First-principles data

With r2SCAN meta-GGA, we obtain for interstitial H in amorphous InGaZnO4 of low density (5.24 g/cm³) (charge -1, with H bonded to In at 1.79 Å, and 2.79 Å from the nearest O) (remark: a learned potential made the glass; this method's wavenumbers just missed their lab check) a highest hydrogen mode frequency, harmonic of 1505 cm^-1 and a QB(H) of -0.42 e.